First-principles data

HSE06 hybrid DFT gives CuLi₄NF₂ (Immm) an energy of formation of -1.52 eV/atom. DFT (PBEsol) predicts that InSbS4 (C2/m) has a mean distance from the S site to its 6 nearest neighbours of 3.056 Å. PET-OMat-S (machine-learned potential) predicts that Ti3Pd3GeSi2 (P-62m) has a shear modulus (Hill average) of 60.61 GPa, a Young's modulus (Hill average) of 160.8 GPa, an elastic constant C11 of 226.2 GPa, an elastic constant C12 of 112.0 GPa, an elastic constant C13 of 130.4 GPa and an elastic constant C33 of 196.2 GPa. DD-RSH-CAM gives pyrochlore Sc₂Si₂O₇ (Fd-3m) (-3% biaxial strain in the (111) plane, other dimensions held) a calculated smallest direct gap of 7.834 eV. HSEsol gives SrO₂ (Cmcm) (+2.25% uniaxial strain along [001]) a calculated smallest direct gap of 4.755 eV. HSE03 predicts that IrMo₂Si₃ (P4/mmm) (+1% biaxial strain in the (110) plane) has a volume of 13.5 Å³/atom. Experiment gives unstrained GeO2 (phase not stated) a static permittivity of 7.44 (in the basal plane, 298 K, infrared). DFT (PBEsol) gives α-cristobalite GeO₂ (P4₁2₁2) (-0.5% biaxial strain in the (100) plane) a static permittivity of 5.8. r2SCAN meta-GGA predicts that ordered Ga₁.₅Al₀.₅NP (P3m1) (on the lattice of Ga3AlN2As2) has a lowest optical phonon at the zone centre (negative if imaginary) of 72.59 cm⁻¹.